{"compound": "Ta2CoAgCu4", "space_group": "P21/m", "system": "2 + 2 superlattice", "method": "EAM (force field)", "average volume per atom [Å³/atom]": 13.7}
{"compound": "HfBiTe", "system": "free-standing 2D crystal, two monolayers in the same orientation, tellurium above tellurium", "method": "HSE06+D3(BJ)", "DOS near E_F (about ±0.2 eV) [states/eV per atom]": 0.342}
{"compound": "orthorhombic InAu2Bi", "space_group": "Amm2, #38", "method": "HSE", "calculated electronic band gap [eV]": 0.00}
{"compound": "Ir4CoPtNi2", "space_group": "P-4m2", "system": "1 + 1 superlattice", "method": "WC", "calculated electronic band gap [eV]": 0.00}
{"compound": "tetragonal CaMnSbH", "space_group": "P4/nmm, #129", "method": "SCAN+rVV10", "remark": "not the ground state", "total magnetic moment per atom [Bohr magnetons per atom]": 0.86}
{"compound": "CoNi3S4", "space_group": "P-43m", "method": "rVV10", "DOS near E_F (about ±0.4 eV) [states/eV per atom]": 0.873, "spin polarisation in the vicinity of the Fermi level [%]": 11.16, "maximum local spin moment [μB]": 1.014, "E_MCA (positive: easy axis, negative: easy plane) [meV/atom]": 0.000, "magneto-crystalline anisotropy energy (MAE) per volume (positive values favour an easy axis) [MJ/m³]": 0.000, "orbital contribution to the magnetic moment of the most magnetic element [μB]": 0.010}
{"compound": "orthorhombic La2Y2GePTe2", "space_group": "Cmm2, #35", "system": "superlattice, 2/2 stacking", "method": "r2SCAN+SOC", "DOS near E_F (about ±0.4 eV) [states/eV per atom]": 0.290}
{"compound": "cubic YLa3O", "space_group": "Pm-3m, #221", "method": "r²SCAN", "mass density [g/cm^3]": 6.187, "nearest-neighbor distance averaged over all atoms [Å]": 2.811, "unit cell dimension a [Å]": 5.193, "Y–neighbour distance averaged over the 12 closest atoms [Å]": 3.672}
{"compound": "chalcopyrite silver gallium disulfide", "space_group": "I-42d, #122", "method": "r²SCAN", "enthalpy of formation [eV per atom]": -0.64, "expt.": "formation enthalpy -302.8 kJ/mol (298 K, EMF)"}
{"compound": "Y2CrFeIn", "space_group": "Pmma", "system": "2 + 2 superlattice", "method": "HSE", "DOS near E_F (about ±0.4 eV) [states/eV per atom]": 0.583}
{"compound": "orthorhombic MgIrRuCoC", "space_group": "Pmmm, #47", "system": "superlattice, 1/1 stacking", "method": "BLYP", "enthalpy of formation [eV per atom]": -0.13}
{"compound": "Rh2Ag", "space_group": "P-3m1", "method": "MACE-MPA-0 (machine-learned potential)", "arithmetic mean of the Voigt and Reuss shear moduli [GPa]": 67.64, "aggregate Young's modulus Y (VRH) [GPa]": 178.9, "C11 [GPa]": 299.2, "C12 [GPa]": 123.5, "C13 [GPa]": 97.68, "C33 [GPa]": 281.3}
{"compound": "orthorhombic Cs2Tl2NiPdSe4", "space_group": "Pmn21, #31", "system": "superlattice, 2/2 stacking", "method": "r²SCAN", "calculated electronic band gap [eV]": 0.46}
{"compound": "tetragonal ordered K0.5Na0.5NbO3", "space_group": "P4mm, #99", "system": "superlattice, 1/1 stacking", "method": "r²SCAN", "R(589 nm) [%]": 16.90, "refractive index n (λ = 589 nm)": 2.396, "extinction coefficient κ (λ = 589 nm)": 0.000, "refractive index n (λ = 193 nm)": 0.978, "extinction coefficient κ (λ = 193 nm)": 1.155, "expt.": "K0.5Na0.5NbO3 (alloy, Amm2): refractive index 2.23 (film, at 670 nm, along c, 298 K, approximate value, waveguide refractometry)"}
{"compound": "orthorhombic ordered Hf3Sn0.5Ge0.5N", "space_group": "Amm2, #38", "system": "superlattice, 1/1 stacking", "method": "r²SCAN", "enthalpy of formation [eV per atom]": -1.14}
{"compound": "tetragonal PdPtSi", "space_group": "P4/nmm, #129", "method": "MACE-MPA-0 (machine-learned potential)", "arithmetic mean of the Voigt and Reuss shear moduli [GPa]": 27.80, "aggregate Young's modulus Y (VRH) [GPa]": 79.34, "C11 [GPa]": 210.0, "C12 [GPa]": 163.1, "C13 [GPa]": 146.0, "C33 [GPa]": 317.8}
{"compound": "orthorhombic ordered PbHf0.5Zr0.5O3", "space_group": "Amm2, #38", "system": "superlattice, 1/1 stacking", "method": "r²SCAN", "average electron effective mass [m_0]": 0.35}
{"compound": "trigonal ordered Cs0.5K0.5BaSb", "space_group": "P-3m1, #164", "system": "superlattice, 1/1 stacking", "method": "GGA-PBEsol", "calculated electronic band gap [eV]": 0.28}
{"compound": "CoSi", "space_group": "Pmmn", "method": "GGA-PBEsol", "mass density [g/cm^3]": 6.644, "nearest-neighbor distance averaged over all atoms [Å]": 2.322, "unit cell dimension a [Å]": 2.704, "lattice parameter b [Å]": 3.392, "c lattice constant [Å]": 4.742, "Co–neighbour distance averaged over the 10 closest atoms [Å]": 2.473, "expt.": "CoSi (P213): density 6.582 g/cm³ (X-ray)"}
{"compound": "orthorhombic CrRu2ZnGa", "space_group": "Pmmn, #59", "system": "superlattice, 2/2 stacking", "method": "MACE-MPA-0 (machine-learned potential)", "K_0 [GPa]": 183}
{"compound": "PtAuIn3", "space_group": "P2/c", "system": "2 + 2 superlattice", "method": "r²SCAN", "average volume per atom [Å³/atom]": 21.3}
{"compound": "CdHgTe2", "space_group": "P4/mmm", "system": "1 + 1 superlattice", "method": "PBEsol+SOC", "calculated electronic band gap [eV]": 0.00}
{"compound": "trigonal ordered In0.5Ga0.5As", "space_group": "P3m1, #156", "system": "superlattice, 2/2 stacking", "method": "GFN1-xTB (tight binding)", "average volume per atom [Å³/atom]": 25.2}
{"compound": "trigonal HfSeTe", "space_group": "P-3m1, #164", "method": "BEEF-vdW", "average volume per atom [Å³/atom]": 30.0}